Compound	Case	Functional	Remark	Al 2p3/2 relative binding energy (substrate line set to zero) [eV]
bare (10-10) face of AlN	surface Al atom (bonded to 3 N, and to C of the adsorbate; 0.1 Å above the adsorbate-free surface's top heavy atom) beside intact adsorbed AlEt3, at a coverage of 1.08/nm²	HSE06 ΔSCF on r²SCAN+rVV10 geometries	its lab check passed, but had no case like this; partly dissociated, with a bond stretched by over 18%; at best metastable, as a reacted form is lower	0.61
hydroxyl-terminated α-Al2O3(0001) at a bridging OH coverage of 15.3 nm⁻²	Al atom (in C2H6AlO; bonded to O and C, and to 2 O of the surface) of the adsorbed product of the step O-AlMe2* + H2O2 → O-AlMe(OMe)* + H2O (earlier: AlMe3 monomer binds at O-H and loses Me as CH4), at a coverage of 0.73/nm²	PBEsol ΔSCF on r²SCAN+rVV10 geometries	its lab check passed, but had no case like this; the product may have lower forms	0.09